DFT results

Q: What does PBEsol give for Mg6STe5 (space group C2/m, #12)?
A: The volume is 24 Å³/atom.

Q: What does PBEsol give for a neutral Ta-site vacancy (V_Ta) in TaW2Mo (space group Fm-3m, #225) (32 atoms/cell)?
A: The density of states within about 0.4 eV of the Fermi energy is 0.587 states/eV per atom.

Q: What does r2SCAN give for HgMoNiIr (space group I4/mmm, #139)?
A: The mass density is 15.04 g/cm^3, the nearest-neighbor distance averaged over all atoms is 2.679 angstrom, the unit-cell edge length a is 3.932 angstrom, the lattice parameter c is 15.64 angstrom, the average distance between Ir and its 12 nearest neighbours is 2.778 angstrom and the average distance between Ni and its 12 nearest neighbours is 2.777 angstrom.

Task: estimate the MS-PBEl result for CaAg2SiSe4 (space group I222, #23) (remark: doubtful: it includes the strain energy of another functional's geometry).
Answer: enthalpy of formation -0.7 eV per atom

Q: What does r2SCAN give for Co substituting for Pd in PdSn5 (space group Fmmm) (1 in 4)?
A: The substitutional energy is 1.4 eV.

Q: What does PBEsol give for the YSc2Ir3 (101) surface (space group P4/mmm, #123) (12.3 Å thin film)?
A: The electron work function is 3.5 eV.

Q: What does MACE-MPA-0 (machine-learned potential) give for Pt3Pd2Cu (space group P-3m1, #164)?
A: The enthalpy of formation is -0.1 eV per atom.

Q: What does r2SCAN give for O substituting for F (site 2 of 2) in Sr2ZnTe2F2 (space group P-4m2) (1 in 8)?
A: The substitutional energy is 2.5 eV.

Task: estimate the SOGGA result for a neutral Sn-site vacancy (V_Sn) (4-fold site) in Ba2Mg4Sn3Ge (space group P-4m2, #115) (30 atoms/cell).
Answer: density of states within about 0.4 eV of the Fermi energy 0.300 states/eV per atom

Task: estimate the PBEsol result for the Ba2Cu3BiO6 (101) surface (space group P4/mmm, #123) (11.0 Å thin film).
Answer: density of states within about 0.2 eV of the Fermi energy 0.434 states/eV per atom

Q: What does PBEsol0 give for a neutral As antisite on the Al site (As_Al) (site 4 of 7) in Al7P6As (space group R3m, #160) (56 atoms/cell) (remark: doubtful)?
A: The computed largest gap near EF is 0.972 eV.

Task: estimate the r2SCAN result for a neutral Cu antisite on the Pd site (Cu_Pd) (site 5 of 5) in TaPd14Cu (space group P4/mmm, #123) (32-atom cell, μi = μi(pure element)).
Answer: formation enthalpy 0.0 eV